Relaxed structures from a DFT study of Zr on La's site next to a vacancy of O in La2O3 (P-3m1); on the O site with 4 La at a mean 2.39 Å

They can include metastable forms, forms that only their symmetry keeps from distorting, and reference structures, such as a clean host or a free molecule. Many lattices were held, and may come from another functional. Learned potentials proposed many of the starting structures, and made any amorphous part.

A supercell with the defect (47 La, 71 O and 1 Zr atoms, charge -2, net moment 3 μB), relaxed in HSE06:
119
Lattice="0 13.6321 0 11.8057 -6.816 0 0 -6.816 -12.254" pbc="T T T"
O 4.189 -6.967 -12.178
O 1.968 -3.092 -12.176
O 11.553 -0.152 -12.178
La 0.008 -4.539 -10.813
La 3.927 -4.539 -10.813
La 1.968 5.696 -10.801
La 5.896 -7.941 -10.737
La 9.844 -7.949 -10.731
La 7.865 -4.545 -10.739
La 11.802 -4.528 -10.724
La 1.968 -1.139 -10.724
La 5.897 -1.133 -10.731
La 9.845 -1.125 -10.737
La 3.939 2.288 -10.724
La 7.876 2.271 -10.739
O 1.968 -5.667 -10.17
O 7.896 -9.105 -10.087
O 11.785 -9.093 -10.066
O 9.841 -5.669 -10.084
O 5.903 -5.646 -10.084
O 3.956 -2.277 -10.065
O 7.845 -2.289 -10.087
O 5.9 1.147 -10.084
O 1.967 1.181 -10.1
O 9.839 1.171 -10.084
O 0.017 4.533 -10.063
O 3.918 4.532 -10.063
O 0.007 -4.556 -8.352
O 3.928 -4.556 -8.351
O 1.968 5.708 -8.353
O 5.912 -7.929 -8.288
O 9.832 -7.942 -8.311
O 7.859 -4.545 -8.306
O 1.968 -1.124 -8.258
O 5.909 -1.126 -8.311
O 9.829 -1.113 -8.289
O 0.001 2.277 -8.273
O 3.934 2.276 -8.273
O 7.882 2.271 -8.306
La 5.886 -5.659 -7.661
La 9.856 1.158 -7.661
La 1.968 7.969 -7.676
La 11.796 -9.103 -7.647
La 9.833 -5.676 -7.628
La 3.945 -2.287 -7.647
La 7.873 -2.275 -7.643
La 1.967 1.147 -7.615
La 5.909 1.14 -7.628
La 7.869 4.541 -7.643
La 0.014 4.567 -7.646
La 3.921 4.567 -7.646
O 1.968 -3.52 -6.192
O 5.845 -3.404 -6.156
O 9.746 -3.368 -6.172
O 5.995 3.449 -6.172
O 9.897 3.412 -6.156
O 1.968 3.53 -6.16
O 7.92 -6.78 -6.105
O 11.716 -6.839 -6.137
O 4.024 -0.024 -6.137
O 7.821 0.036 -6.105
O 0.007 6.796 -6.136
O 3.928 6.796 -6.135
La 9.899 -7.905 -4.597
La 3.914 -4.533 -4.599
La 7.889 -4.538 -4.597
La 5.842 -1.09 -4.597
La 9.829 -1.147 -4.603
La 1.968 -0.994 -4.599
La 0.106 2.221 -4.596
La 3.828 2.22 -4.595
La 7.852 2.278 -4.597
La 1.968 5.632 -4.6
La 5.912 5.67 -4.603
La 0.021 9.099 -4.599
O 7.856 -2.267 -3.962
O 9.841 1.141 -3.96
O 7.885 4.55 -3.962
O 5.9 7.957 -3.96
O 9.864 -5.614 -3.921
O 3.872 -2.276 -3.941
O 11.764 -2.305 -3.94
O 5.878 1.202 -3.921
O 3.977 4.511 -3.939
O 1.968 7.951 -3.943
O 0.063 11.357 -3.941
O 7.879 -4.549 -2.156
O 5.934 -1.147 -2.2
O 9.843 -1.133 -2.168
O 7.862 2.267 -2.156
O 1.968 5.726 -2.2
O 5.898 5.683 -2.168
O 9.807 5.669 -2.2
O -0.001 9.106 -2.157
O 3.936 9.106 -2.157
O 1.968 -0.916 -1.987
O 0.187 2.172 -1.962
O 3.748 2.171 -1.962
Zr 1.966 1.141 -1.932
La 9.878 -5.713 -1.511
La 7.885 -2.277 -1.527
La 3.945 -2.215 -1.516
La 5.862 1.103 -1.511
La 9.842 1.14 -1.523
La 0.051 4.541 -1.518
La 3.884 4.541 -1.518
La 7.857 4.539 -1.527
La 11.796 4.601 -1.516
La 1.968 7.978 -1.516
La 5.899 7.956 -1.523
O 5.901 -3.401 -0.006
O 9.873 -3.414 -0.022
O 7.869 0.001 -0.001
O 11.802 0 -0.01
O 5.868 3.402 -0.021
O 9.84 3.416 -0.006
O 3.939 6.816 -0.009
O 7.872 6.817 -0.001
O 1.968 10.288 -0.027

A supercell with the defect (47 La, 71 O and 1 Zr atoms, charge -2, net moment 1 μB), relaxed in HSE06:
119
Lattice="0 13.6321 0 11.8057 -6.816 0 0 -6.816 -12.254" pbc="T T T"
O 4.188 -6.965 -12.181
O 1.969 -3.081 -12.189
O 11.553 -0.15 -12.182
La 0.004 -4.542 -10.808
La 3.931 -4.542 -10.808
La 1.967 5.691 -10.798
La 9.844 -7.953 -10.732
La 5.895 -7.946 -10.738
La 7.866 -4.552 -10.737
La 11.802 -4.531 -10.726
La 1.967 -1.138 -10.727
La 5.897 -1.138 -10.732
La 9.846 -1.13 -10.738
La 3.939 2.284 -10.725
La 7.875 2.265 -10.737
O 1.968 -5.669 -10.168
O 7.896 -9.112 -10.089
O 11.786 -9.095 -10.064
O 5.902 -5.652 -10.08
O 9.841 -5.674 -10.081
O 3.956 -2.279 -10.063
O 7.846 -2.296 -10.09
O 5.901 1.141 -10.081
O 1.968 1.182 -10.1
O 9.839 1.165 -10.079
O 0.018 4.529 -10.064
O 3.917 4.529 -10.065
O 1.967 5.712 -8.359
O 5.912 -7.935 -8.294
O 9.828 -7.95 -8.317
O 0.004 -4.558 -8.348
O 3.931 -4.558 -8.347
O 7.859 -4.549 -8.306
O 1.968 -1.125 -8.261
O 5.912 -1.133 -8.316
O 9.829 -1.118 -8.293
O 0 2.273 -8.274
O 3.935 2.272 -8.275
O 7.882 2.267 -8.306
La 5.887 -5.665 -7.66
La 9.854 1.151 -7.66
La 1.967 7.969 -7.675
La 11.796 -9.103 -7.648
La 9.833 -5.682 -7.629
La 3.946 -2.286 -7.647
La 7.874 -2.28 -7.647
La 1.967 1.149 -7.621
La 5.908 1.135 -7.629
La 7.867 4.536 -7.647
La 0.019 4.564 -7.648
La 3.916 4.562 -7.648
O 1.968 -3.52 -6.19
O 9.756 -3.378 -6.167
O 5.983 3.437 -6.168
O 9.89 3.411 -6.15
O 1.969 3.538 -6.181
O 11.711 -6.85 -6.14
O 7.914 -6.788 -6.108
O 5.852 -3.406 -6.15
O 4.03 -0.035 -6.14
O 7.825 0.028 -6.107
O 0.005 6.791 -6.136
O 3.93 6.791 -6.135
La 9.894 -7.915 -4.598
La 3.916 -4.533 -4.599
La 7.889 -4.543 -4.597
La 9.832 -1.151 -4.603
La 5.848 -1.099 -4.598
La 1.968 -0.994 -4.602
La 0.093 2.229 -4.598
La 3.842 2.23 -4.598
La 7.852 2.272 -4.597
La 1.968 5.631 -4.6
La 5.91 5.665 -4.603
La 0.019 9.098 -4.6
O 7.861 -2.274 -3.957
O 9.841 1.137 -3.958
O 7.88 4.542 -3.959
O 5.9 7.953 -3.958
O 9.866 -5.623 -3.927
O 3.876 -2.275 -3.938
O 11.76 -2.309 -3.943
O 5.875 1.193 -3.927
O 3.982 4.507 -3.942
O 1.967 7.953 -3.947
O 0.059 11.356 -3.939
O 7.879 -4.554 -2.16
O 5.936 -1.152 -2.201
O 9.847 -1.139 -2.169
O 7.861 2.262 -2.16
O 11.801 2.288 -2.162
O 1.968 5.736 -2.202
O 5.895 5.677 -2.168
O 9.805 5.664 -2.201
O 3.939 9.104 -2.161
O 1.968 -0.919 -1.979
O 0.177 2.154 -1.983
O 3.757 2.154 -1.985
Zr 1.967 1.134 -1.939
La 9.877 -5.714 -1.513
La 7.888 -2.282 -1.53
La 3.946 -2.219 -1.517
La 5.863 1.102 -1.513
La 9.842 1.135 -1.525
La 0.059 4.531 -1.521
La 3.876 4.531 -1.52
La 7.853 4.534 -1.53
La 11.796 4.597 -1.517
La 1.967 7.978 -1.52
La 5.899 7.952 -1.525
O 5.901 -3.407 -0.005
O 9.88 -3.427 -0.024
O 7.874 -0.003 0.001
O 11.801 0.002 -0.007
O 5.86 3.389 -0.024
O 9.84 3.41 -0.005
O 3.939 6.818 -0.006
O 7.869 6.812 0.001
O 1.966 10.285 -0.026
